DFT-r2SCAN predicts that NiGe (nickel germanide) in F-43m (remark: doubtful: it includes the strain energy of another functional's geometry) has an energy relative to the Pnma phase of 605.5 meV atom⁻¹.

PET-OMat-S (machine-learned potential) gives NiSi in Pmmn an energy relative to the Pnma phase of 22.89 meV atom⁻¹.

r2SCAN+rVV10 gives NaCl-type tin(II) selenide (remark: doubtful) an energy relative to the Pnma phase of 28.04 meV atom⁻¹.

MACE-MPA-0+D3(BJ) (machine-learned potential) gives gamma-HAlO2 in Cmc2_1 an energy relative to the Pnma phase of 5.22 meV atom⁻¹.

DFT-r2SCAN gives anatase TiO2 in I41/amd an energy relative to the Pnma phase of -67.08 meV atom⁻¹.

vdW-DF gives CaF2 (calcium fluoride) in P4_2/mnm an energy relative to the Pnma phase of 34.87 meV atom⁻¹.

DFT-r2SCAN gives cubic cesium lead tribromide in Pm-3m (remark: doubtful: it includes the strain energy of another functional's geometry) an energy relative to the Pnma phase of 22.41 meV atom⁻¹.

SevenNet-0 (machine-learned potential) gives Rh2O3(II)-type indium sesquioxide an energy relative to the Pnma phase of -159.6 meV atom⁻¹.

DFT-r2SCAN gives SrZrO3 (strontium zirconium oxide) in Imma (remark: doubtful: it includes the strain energy of another functional's geometry) an energy relative to the Pnma phase of 4.58 meV atom⁻¹.